{"formula": "wurtzite lithium fluoride", "lab value": "LiF (Fm-3m): band gap = 14.2 eV (bulk)", "xc": "DFT-HSE06", "theoretical energy gap [eV]": 10.02}
{"formula": "YZr₂NbO₈", "sg": "I4̄2m", "xc": "DFT-HSE06", "theoretical energy gap [eV]": 5.27}